DFT results

Compound	Space group	System	Functional	Result
lead-tin yellow type I (Pb2SnO4)	#135	-	DFT (r2SCAN)	square root of the per-axis mean-square displacement (MSD) of Pb at 0 K 0.035 angstrom; square root of the per-axis mean-square displacement (MSD) of Sn at 0 K 0.033 angstrom; square root of the per-axis mean-square displacement (MSD) of O at 0 K 0.061 angstrom
SrGa2B2O7	#63	-	DFT (r2SCAN)	pressure coefficient of the highest-frequency mode 4.1 cm-1/GPa; −d ln ω_max/d ln V 0.26; lowest mode gamma of vibrations at 50 cm-1 or higher -1.1; K 89 GPa
Sr3LaP3	P213	holes	r2SCAN with spin–orbit coupling	peak relaxation-time-normalized power factor at room temperature 6.5 ×10¹⁰ W/(m K² s); peak relaxation-time-normalized power factor at 600 K 16 ×10¹⁰ W/(m K² s); peak relaxation-time-normalized power factor at 900 K 21 ×10¹⁰ W/(m K² s)
CuAgAu2	#123	-	PBEsol with spin–orbit coupling	unscreened plasma frequency 7.7 eV; r.m.s. band velocity at the Fermi level 1.09 ×10⁶ m/s; electronic density of states N(E_F) for both spin directions 0.30 per eV per atom; λ_e-ph 0.18; transport electron-phonon coupling constant 0.17; phonon energy ħω where cumulative λ_tr(ω) reaches λ_tr/2 10 meV